{"compound": "α-quartz SiO2", "space_group": "P3221", "system": "S on O's site next to Sn on Si's site, charge +1, spin 1/2, about C1 symmetry, nucleus: O with 2 Si at 1.62 Å, 3.3 Å from the atom with the most spin", "method": "HSE06", "atomic p spin population ρ_p (PAW sphere) [electrons]": 0.009}
{"compound": "vitreous In2O3", "system": "reaction In-O + HBr → In-Br + H-O of one molecule with one In-O bond, one reaction site selected for a low transition state, bond length 2.24 Å, 5 O on the attacked In, 4 In on the leaving O, angles to that bond at O of 97°, 101° and 135°", "method": "PBE0-D3(BJ) on r2SCAN+rVV10 geometries", "remark": "a learned potential made the glass; the molecule falls apart with no barrier", "calculated Γ-point band gap of the product supercell [eV]": 2.46}
{"compound": "hydroxylated wurtzite ZnO(0001), with 5.6 bridging OH per nm²", "system": "N atom (in C2H7GaNO; bonded to 2 C and Ga, and to Zn of the surface) of the adsorbed product of the step O-Ga(NMe2)2* + H2O → O-Ga(NMe2)(OH)* + HNMe2 (earlier: Ga(NMe2)3 monomer binds at O-H and loses NMe2 as HNMe2), coverage 0.92 per nm²", "method": "PBEsol ΔSCF on r2SCAN+rVV10 geometries", "remark": "its lab check passed, but had no case like this; the slab has an unscreened polarization field; the slab's own field lowers the top's lines by roughly 0.2 eV against the substrate's; the product may have lower forms", "N 1s binding energy (referenced to the vacuum level of the adsorbate-free surface, calibrated to one measured line) [eV]": 401.93}
{"compound": "cubic boron nitride", "system": "cerium at the boron position", "method": "r²SCAN", "Bader charge on Ce for defect charge state q = +1 [e]": 1.99, "Bader charge on Ce for defect charge state q = 0 [e]": 1.72}
{"compound": "hydroxylated hexagonal La2O3(0001), with 10.0 OH per nm²", "system": "O atom (bonded to C, and to La of the surface; accepting an H bond from O) of intact adsorbed acetylacetone (enol), coverage 0.83 per nm²", "method": "r2SCAN ΔSCF on r2SCAN+rVV10 geometries", "remark": "its lab check passed, but had no case like this; one of several forms of this termination; the surface is metastable, as it has a lower form; the substrate's O line converged slowly; at best metastable, as a reacted form is lower; a bond of the surface opens; a little less sure, as it converged slowly", "XPS chemical shift of O 1s from the substrate component [eV]": 2.37, "final-state relaxation term in BE(O 1s) − BE(substrate O 1s) [eV]": 1.14}
{"compound": "0/−1 couple of [Ru(C6H5O7)(H2O)3] in water", "system": "ligand, in any protonation state: citrate", "method": "r2SCAN-D4/SMD//B3LYP-D4 with no outer waters and a literature proton hydration energy", "remark": "the same calculation in ωB97M-V/SMD missed its lab check; the method's mean absolute error on like measurements is 0.26 V", "standard reduction potential E° versus the standard hydrogen electrode [V]": -0.65}
{"compound": "AlIr", "space_group": "Pm-3m, No. 221", "system": "iodine interstitial, most favorable site, I coordination: 2 Al + 4 Ir, host Al off-lattice", "method": "r²SCAN", "remark": "the real crystal is probably full of vacancies, unlike this ideal one", "nearest I–Al separation [Å]": 2.29, "nearest I–Ir separation [Å]": 2.45, "I offset from the closest perfect-lattice Al position (a vacancy) [Å]": 1.52}
{"compound": "amorphous-phase InGaZnO4", "system": "Ga atom (bonded to 4 O; 3.67 Å from the defect) at an O vacancy holding one H (charge -1; as H on metal; the missing O was bonded to 1 In, 2 Ga and 1 Zn; nearest metals Zn at 1.9 Å, Ga at 1.9 Å, In at 2.5 Å, Ga at 2.9 Å and Ga at 3.1 Å)", "method": "LAK on r2SCAN geometries", "remark": "such values missed their lab check; a learned potential made the glass; it may ionize in a larger cell; metals trap two of the electrons, and in HSE06 such forms are almost never as stable as charge +1; includes a lasting rearrangement of the glass", "C_Q(⁷¹Ga) [MHz]": 16.0}
{"compound": "neutral loss of OH on electron ionization of gaseous WF5(OH) (products: WF5⁺ + OH + 2 e⁻)", "method": "CCSD(T)//ωB97X-D3(BJ)", "remark": "not checked against measurements", "thermochemical threshold at 0 K [eV]": 13.23}
{"compound": "loss of one H atom from adsorbed H2O to the Mo(321) surface, leaving OH* and H*, at a C6H6 precoverage of 1.2 per nm²", "system": "simulation cell of 1.67 nm² in the surface plane", "method": "rev-vdW-DF2", "remark": "this method missed its lab check on clean surfaces' barriers; the clean surface's cell may differ in width", "TS energy shift, covered minus clean surface, gas-referenced [eV]": 0.04}
{"compound": "Ni(CO)4/AlI3/H2 thermal ALD of Ni2Al3 (dosed in that order) on Al-terminated Ni2Al3(10-11)", "system": "doses: 10 Pa for 2 s then 100 Pa for 10 s then 100 Pa for 10 s, with 5 s purges", "method": "a mean-field microkinetic model on rev-vdW-DF2 (worse than guessing on published processes)", "remark": "this model missed its lab check; growth from the precursor alone may be false; the model has no sink for the precursor's carbon, so any that stays limits growth; unlimited, CVD-like growth from an endless supply of gas, off the film's composition, with solid C favoured; the precursor alone deposits more if its residues can form a compound; not yet steady", "net Al deposition per ALD cycle at 300 °C [atoms/nm²]": 0.00, "net Ni deposition per ALD cycle at 300 °C [atoms/nm²]": 2700}
{"compound": "the reaction Ir(cod)* + O* → Ir(cyclo[CCH2CH2CHCHCH2CH2CH])* + OH* on Ir(100)", "system": "cod: 1,5-cyclooctadiene", "method": "harmonic transition-state theory on RPBE//rev-vdW-DF2", "log10 of the forward rate constant in s⁻¹ at 200 °C, per site at unit coverages": 1.2, "log10 of the forward rate constant in s⁻¹ at 300 °C, per site at unit coverages": 3.1, "log10 of the forward rate constant in s⁻¹ at 400 °C, per site at unit coverages": 4.5, "log10 of the reverse rate constant in s⁻¹ at 300 °C, per site at unit coverages": 5.8}